Computed values

Within GGA-PBEsol, the (001) facet of orthorhombic InBr2 (#52) (10.3 Å thick film) is found to have a surface energy of 0.04 J/m².

The (110) facet of cubic AuPdLaCa (#216) (10.2 Å thick film) was studied in SevenNet-0 (machine-learned potential), where its surface energy equals 0.42 J/m².

The (100) facet of tetragonal Zn3Ag4 (#139) (7.6 Å thick film) was studied in HSE (remark: doubtful: it includes the strain energy of another functional's geometry), where its surface energy equals 0.98 J/m².

Within PET-OMat-S (machine-learned potential), the (11-20) facet of rhombohedral TlErSe2 (#166) (4.1 Å thick film) is found to have a surface energy of 0.35 J/m².

The (110) facet of tetragonal InZn2Mg3 (#123) (4.6 Å thick film) was studied in r²SCAN, where its surface energy equals 0.72 J/m².

Within GGA-PBEsol, the (100) surface of CsKPdH4 (I-4m2) (15.2 Å film) is found to have a surface energy of 0.14 J/m².

Within r²SCAN, the (001) facet of orthorhombic Ti2ScSb (#63) (8.0 Å thick film) is found to have a surface energy of 1.72 J/m².

Within GGA-PBEsol, the (110) facet of tetragonal ZnRu5Nb4 (#123) (8.9 Å thick film) is found to have a surface energy of 2.20 J/m².

The (111) facet of cubic Ni6Y2B (#225) (13.4 Å thick film) was studied in vdW-DF3-opt2 (remark: doubtful: it includes the strain energy of another functional's geometry), where its surface energy equals 1.55 J/m².

Within r²SCAN, the (001) facet of tetragonal Hf5C4N (#87) (9.2 Å thick film) is found to have a surface energy of 1.84 J/m².

Within LAK, the (10-10) surface of NaN3 (R-3m) (7.4 Å film) (remark: doubtful: it includes the strain energy of another functional's geometry) is found to have a surface energy of 0.53 J/m².

Within r2SCAN+D3(BJ), the (11-20) facet of hexagonal ZnMg5 (#187) (9.4 Å thick film) (remark: doubtful: it includes the strain energy of another functional's geometry) is found to have a surface energy of 0.92 J/m².

Within PBEsol+D3(BJ), the (001) facet of monoclinic BeLiN (#14) (9.4 Å thick film) (remark: doubtful: it includes the strain energy of another functional's geometry) is found to have a surface energy of 3.12 J/m².

Within r²SCAN, the (110) surface of TiRuRhAl (F-43m) (4.3 Å film) is found to have a surface energy of 2.49 J/m².

The (11-20) facet of rhombohedral ZrNaS2 (#166) (7.2 Å thick film) was studied in GGA-PBEsol, where its surface energy equals 0.84 J/m².

Within GGA-PBEsol, the (0001) facet of hexagonal Li3As (#194) (15.6 Å thick film) is found to have a surface energy of 0.48 J/m².

The (100) facet of tetragonal ScSrAs (#129) (6.4 Å thick film) was studied in r²SCAN, where its surface energy equals 0.82 J/m².

Within optPBE-vdW, the (10-10) surface of SrGa5 (P6/mmm) (11.8 Å film) (remark: doubtful: it includes the strain energy of another functional's geometry) is found to have a surface energy of 0.71 J/m².

Within BEEF-vdW, the (001) surface of La2WN4 (Fddd) (13.1 Å film) (remark: doubtful: it includes the strain energy of another functional's geometry) is found to have a surface energy of 0.99 J/m².

Within r2SCAN+D3(BJ)-ATM, the (100) facet of tetragonal Sn2ZrHfS8 (#119) (8.3 Å thick film) is found to have a surface energy of 0.42 J/m².

Within GGA-PBEsol, the (010) facet of orthorhombic Co2Sc7S2 (#44) (13.5 Å thick film) is found to have a surface energy of 1.98 J/m².

The (11-20) facet of rhombohedral ZrYHCl (#160) (7.0 Å thick film) was studied in PET-MAD-S 1.6 (machine-learned potential), where its surface energy equals 0.86 J/m².

Within MACE-MPA-0 (machine-learned potential), the (100) facet of tetragonal Zn4CdO5 (#82) (11.0 Å thick film) is found to have a surface energy of 1.25 J/m².

The (110) facet of monoclinic Zn2SrCs2Se4 (#12) (12.2 Å thick film) was studied in GGA-PBEsol, where its surface energy equals 0.35 J/m².